| Formula | System | Functional | Remark | Result |
|---|---|---|---|---|
| H-decorated V_O near the interface between amorphous SiO2 and monolayer MoS2 | in the amorphous SiO2, 1.8 Å away from interface 1 | HSE06+D3(BJ) | one site in one model; not checked against measurements | passivation reaction energy (negative if exothermic) exchanging atoms with H2 molecules (Fermi level at mid-gap of monolayer MoS2) -0.42 eV |
| As on Si's site with added H near the interface of SiO2 on Si0.75Ge0.25(001) strained to Si | located in Si0.75Ge0.25, interface 1 at a distance of 3.5 Å | r2SCAN meta-GGA | one site in one model; the passivant doesn't stay bonded at the defect; its depth differs with its charge; not checked against measurements | passivation reaction energy (negative if exothermic) exchanging atoms with H2 molecules (Fermi level at mid-gap of Si0.75Ge0.25) 0.91 eV |
| oxygen vacancy with 2 incorporated hydrogen atoms near the interface of amorphous ZrO2 on amorphous SiO2 | in the amorphous ZrO2, 1.2 Å away from interface 1 | HSE06 hybrid DFT | one site in one model; the defect moves or rebonds away from this site; a lower structure may be missing; the passivant doesn't stay bonded at the defect; a nearby site is lower; a lower state of another sort isn't counted; not checked against measurements | passivation reaction energy (negative if exothermic) exchanging atoms with H2 molecules (Fermi level at mid-gap of amorphous ZrO2) -0.41 eV |
| As on Ga's site with added H near the interface of Al2O3 on As-terminated In0.5Ga0.5As(001) | 5.5 Å below the upper Al2O3/As-terminated In0.5Ga0.5As(001) interface (interface 1), in the In0.5Ga0.5As | r2SCAN meta-GGA | one site in one model; the passivant doesn't stay bonded at the defect; not checked against measurements | passivation reaction energy (negative if exothermic) exchanging atoms with H2 molecules (Fermi level at mid-gap of In0.5Ga0.5As) 0.30 eV |
| C on N's site with added H near the interface of Si3N4 on the polar faces of GaN | 3.9 Å from the Si3N4/Ga-face GaN(0001) interface (interface 1), on the GaN side | HISS | one site in one model; not checked against measurements | passivation reaction energy (negative if exothermic) exchanging atoms with H2 molecules (Fermi level at mid-gap of GaN) -0.38 eV |
| N dangling bond (two Si back-bonds) carrying added H in the interface region of Si3N4 on polar Al0.25Ga0.75N | Si3N4/Al0.25Ga0.75N interface #2 (N-polar, (000-1)), 3.4 Å on the amorphous Si3N4 side | HSE06 hybrid DFT | one site in one model; a lower structure may be missing; not checked against measurements | passivation reaction energy (negative if exothermic) exchanging atoms with H2 molecules (Fermi level at mid-gap of Al0.25Ga0.75N) -2.15 eV |
| N_Si–H complex near the SiO2/Si(001) interface (model 2) | in the amorphous SiO2, 0.8 Å away from interface 1 | r2SCAN meta-GGA | one site in one model; includes a wider rearrangement of the stack; its rebonding leaves an atom further out short of a bond; its depth differs with its charge; not checked against measurements | passivation reaction energy (negative if exothermic) exchanging atoms with H2 molecules (Fermi level at mid-gap of Si) -1.55 eV |
| Si dangling bond backed by N_2O, with added H, in the interface region of Si2N2O on a Si(001) substrate | in the amorphous Si2N2O, 3.4 Å away from interface 2 | HISS | one site in one model; a lower structure may be missing; not checked against measurements | passivation reaction energy (negative if exothermic) exchanging atoms with H2 molecules (Fermi level at mid-gap of Si) -0.25 eV |
| P replacing one Ge atom near the interface of the GeO2/Ge(001) stack after H addition | at a depth of 3.6 Å in the Ge from interface 1 | HSE06 hybrid DFT | one site in one model; not checked against measurements | passivation reaction energy (negative if exothermic) exchanging atoms with H2 molecules (Fermi level at mid-gap of Ge) 0.61 eV |
| B on Si's site with added H near the interface of nitrided SiO2 on the polar faces of 4H-SiC | 3.7 Å into the 4H-SiC from interface 1, the Si face, (0001), of 4H-SiC against nitrided SiO2 | HSE06 hybrid DFT | one site in one model; not checked against measurements | passivation reaction energy (negative if exothermic) exchanging atoms with H2 molecules (Fermi level at mid-gap of 4H-SiC) -1.01 eV |